Calculations on As1 B2 Ga2 Sb3 (space group Pm) with MACE-MPA-0 (machine-learned potential) yield a lowest optical phonon at the zone centre (negative if imaginary) of 49.06 cm⁻¹.